{"compound": "the reaction Rh(MeCp)(chd)* + O* → Rh(MeCp)* + cyclo[CH(O)CH2CH2CHCHCH]* on Rh(111) precovered with 7.6 O per nm²", "system": "1.57 nm² cell, chd: 1,3-cyclohexadiene", "method": "rev-vdW-DF2", "remark": "this method missed its lab check on clean surfaces' barriers; includes a transfer of charge that depends on the cell, and is probably overstated; the layer has a lower arrangement that the search missed; the layer rearranges into a higher form than its reference, and a lower one may exist; the search may have missed a lower arrangement of the layer; the path may rise further; only an estimate, as no saddle converged", "Ea relative to separately adsorbed reactants [eV]": 1.37}